Simulation summary

## Sc2Co2N3Cl3 [P-6m2]
r²SCAN results
remark: not the ground state
theoretical VBM–CBM gap: 0.00 eV